Computed values

N on Si's site near the interface of pseudomorphic Si0.75Ge0.25 on Si(001), 3.1 Å from the interface 1 plane, in Si0.75Ge0.25, coordinated to 4 Si by HISS (remark: one site in one model; the same calculation in HSE06 missed its lab check) -> defect transition level (+1/0) above E_V of Si0.75Ge0.25 0.12 eV, defect transition level (0/-1) above E_V of Si0.75Ge0.25 0.89 eV